SnIn2Sr [P4/mmm, no. 123] was studied in r2SCAN, from the optical spectrum, where its intraband plasma energy ħω_p equals 7.11 eV.

Within PBE, from the optical spectrum, Lu4NH4 [P-3m1] (wavelength: 633, thickness: 10) is found to have an intraband plasma energy ħω_p of 2.57 eV.

TaSeS [P3m1, no. 156] was studied in r2SCAN, from the optical spectrum, where its intraband plasma energy ħω_p equals 4.60 eV.

MgZnGa [P4/nmm] (wavelength: 633, thickness: 10) was studied in PBEsol, from the optical spectrum, where its intraband plasma energy ħω_p equals 6.60 eV.

Within r2SCAN+rVV10, from the optical spectrum, Y3C3SCl [C2/m, no. 12] (wavelength: 633, thickness: 10) is found to have an intraband plasma energy ħω_p of 4.01 eV.

Rh6ScP4 [P-6, no. 174] was studied in r2SCAN, from the optical spectrum, where its intraband plasma energy ħω_p equals 2.05 eV.

Within PBEsol, from the optical spectrum, BaTlPb [P3m1] (wavelength: 800, thickness: 10) is found to have an intraband plasma energy ħω_p of 3.35 eV.

Within PBE, from the optical spectrum, AlPdMg [Pnma, no. 62] (wavelength: 633, thickness: 10) is found to have an intraband plasma energy ħω_p of 5.78 eV.

Al2ZnCa [Cmcm, no. 63] was studied in r2SCAN, from the optical spectrum, where its intraband plasma energy ħω_p equals 3.92 eV.

Zn5Ni3 [Cmmm, no. 65] was studied in r2SCAN, from the optical spectrum, where its intraband plasma energy ħω_p equals 5.67 eV.

Within r2SCAN, from the optical spectrum, AlLi2B4 [R-3m, no. 166] is found to have an intraband plasma energy ħω_p of 5.59 eV.

Cu2BaKP2 [P-3m1, no. 164] was studied in r2SCAN+rVV10, from the optical spectrum, where its intraband plasma energy ħω_p equals 3.49 eV.

Pt2In3Ga [P42/mcm] was studied in r2SCAN+rVV10, from the optical spectrum, where its intraband plasma energy ħω_p equals 7.36 eV.

ScMg6AlB4 [P-6m2] (wavelength: 532, thickness: 10) was studied in PBEsol, from the optical spectrum, where its intraband plasma energy ħω_p equals 5.48 eV.

Within r2SCAN, from the optical spectrum, IrO2 [P-3m1, no. 164] is found to have an intraband plasma energy ħω_p of 3.94 eV.

Within r2SCAN+rVV10, from the optical spectrum, YZrNbN3 [P3m1] is found to have an intraband plasma energy ħω_p of 5.66 eV.

HfBr2 [P-3m1, no. 164] (wavelength: 633, thickness: 10) was studied in r2SCAN, from the optical spectrum, where its intraband plasma energy ħω_p equals 3.23 eV.

Within r2SCAN+rVV10, from the optical spectrum, LiInI [P4/nmm] is found to have an intraband plasma energy ħω_p of 4.15 eV.

Within PBEsol, from the optical spectrum, ZnCuCa [Pnma, no. 62] (wavelength: 555, thickness: 10) is found to have an intraband plasma energy ħω_p of 4.97 eV.

BeRh5Mg2B2 [P4/mbm, no. 127] was studied in r2SCAN, from the optical spectrum, where its intraband plasma energy ħω_p equals 4.89 eV.

Al2Ga3Sc [P-3m1, no. 164] was studied in r2SCAN, from the optical spectrum, where its intraband plasma energy ħω_p equals 4.49 eV.

Y2PbC [P63/mmc] was studied in r2SCAN+rVV10, from the optical spectrum, where its intraband plasma energy ħω_p equals 4.25 eV.

Within r2SCAN+rVV10, from the optical spectrum, PdCl3 [Immm, no. 71] is found to have an intraband plasma energy ħω_p of 3.63 eV.

Zr3Ta2C5 [R-3m] was studied in r2SCAN, from the optical spectrum, where its intraband plasma energy ħω_p equals 5.16 eV.

Sr2In [P63/mmc] was studied in r2SCAN, from the optical spectrum, where its intraband plasma energy ħω_p equals 2.14 eV.

Within r2SCAN, from the optical spectrum, CdLi2Sb [Fm-3m, no. 225] is found to have an intraband plasma energy ħω_p of 6.34 eV.

Within r2SCAN, from the optical spectrum, RuTaP [Pnma, no. 62] is found to have an intraband plasma energy ħω_p of 2.07 eV.

Li3TlCl2 [P-3m1] was studied in r2SCAN+rVV10, from the optical spectrum, where its intraband plasma energy ħω_p equals 4.01 eV.

Within r2SCAN, from the optical spectrum, LiMgSn4 [I4/mcm] is found to have an intraband plasma energy ħω_p of 5.48 eV.

Within r2SCAN, from the optical spectrum, Pt13In9 [C2/m] is found to have an intraband plasma energy ħω_p of 3.46 eV.

Within PBEsol, from the optical spectrum, Ir3YC [Pm-3m, no. 221] (wavelength: 633, thickness: 10) is found to have an intraband plasma energy ħω_p of 2.14 eV.

Al2IrGe3 [I4cm, no. 108] (wavelength: 300, thickness: 10) was studied in PBEsol, from the optical spectrum, where its intraband plasma energy ħω_p equals 3.85 eV.